Computed values

At the DFT (PBEsol) level, Hf3Co4Ni2Si6 [C2/m] shows an E_f of -0.83 eV/atom.

According to vdW-DF-cx, AuGaTe2 [C2/m] (remark: doubtful: it includes the strain energy of another functional's geometry) has an E_f of -0.12 eV/atom.

According to DFT (PBE), Fe6CuZn5B3 [Cmcm] has an E_f of -0.06 eV/atom.

At the PBE+D3(BJ) level, WTaS2Te2 [Pm] shows an E_f of -0.56 eV/atom.

At the DFT (PBE) level, Pb2ZrTaO6 [P4/mmm] shows an E_f of -2.38 eV/atom.

According to r2SCAN meta-GGA, FeCrB7C [Pm] (remark: doubtful: it includes the strain energy of another functional's geometry) has an E_f of 0.01 eV/atom.

According to MACE-MPA-0 (machine-learned potential), RuCoSi4 [R-3m] has an E_f of -0.36 eV/atom.

At the SCAN level, In2Ga2P3As [Pmm2] (remark: doubtful: it includes the strain energy of another functional's geometry) shows an E_f of -0.35 eV/atom.

According to PBE+U, Ba3CoIrO6 [C2/c] has an E_f of -2.28 eV/atom.

According to DFT (PBEsol), ZrSiO4 [F-43m] (remark: doubtful: it includes the strain energy of another functional's geometry) has an E_f of -3.00 eV/atom. Experimentally, ZrSiO4 (phase not stated) has a formation enthalpy of -2023.8 kJ/mol (298 K).

According to r2SCAN meta-GGA, LiV2O4 [P2/m] (remark: doubtful: it includes the strain energy of another functional's geometry) has an E_f of -2.55 eV/atom.

According to rev-vdW-DF2, PbSnAs2 [R3m] has an E_f of 0.08 eV/atom.

At the PET-OMat-S (machine-learned potential) level, Hf2PbSi [Pmn2_1] shows an E_f of -0.18 eV/atom.

According to r2SCAN meta-GGA, CaHfNi2C2 [P-4m2] (remark: doubtful: it includes the strain energy of another functional's geometry) has an E_f of -0.36 eV/atom.

According to DFT (PBE), L12 Ni3Pd (FM) has an E_f of 0.03 eV/atom.

According to PET-OMat-S (machine-learned potential), RbInTe2 [I4/mcm] has an E_f of -0.72 eV/atom.

At the rev-vdW-DF2 level, SnZnTe2 [P-6m2] shows an E_f of -0.16 eV/atom.

According to MACE-MPA-0+D3(BJ) (machine-learned potential), YSc3GaN5 [R3m] has an E_f of -1.64 eV/atom.

At the DFT-LDA level, MgO [Pm-3n] shows an E_f of -2.82 eV/atom. In the lab, MgO (Fm-3m) shows a formation enthalpy of -601.6 kJ/mol.

At the MACE-MPA-0 (machine-learned potential) level, PbGe3S2Se2 [Imm2] shows an E_f of -0.28 eV/atom.

According to PET-MAD-S 1.6 (machine-learned potential), SrSnNCl [R3m] has an E_f of -1.06 eV/atom.

According to PET-OMAD-S (machine-learned potential), TlAlPAs [R3m] has an E_f of -0.11 eV/atom.

At the rev-vdW-DF2 level, Ge2SiC3 [P3m1] shows an E_f of 0.82 eV/atom.

According to WC, defect chalcopyrite CdGa2S4 has an E_f of -0.72 eV/atom.